Calculated properties

At the MACE-MPA-0 (machine-learned potential) level, tetragonal ZrTi₂HfO in P4/mmm (remark: doubtful: the cell and its end members may not have kept one structure) shows an E_mix (ref. Hf₃ZrO and Ti₃ZrO, both Pm3̄m) of 3.167 meV/atom.